First-principles data

compound; system; method; remark; core-level N 1s binding-energy shift (relative to N bonded to H, C and N in gaseous triazole) [eV]; final-state (screening) part of the N 1s shift (relative to N bonded to H, C and N in gaseous triazole) [eV]
dried amorphous SiO2, with strained, exposed Si and 1.4 free OH per nm²; N atom (bonded to H, C and N) of intact adsorbed 1,2,4-triazole, coverage 0.69 per nm²; r²SCAN ΔSCF on r²SCAN+rVV10 geometries; "not checked against measurements; one small patch, and a learned potential made the glass; the surface is metastable, as it has a lower form; less sure, as electrons probably drifted into a level that the hole pulls down"; 1.49; -0.81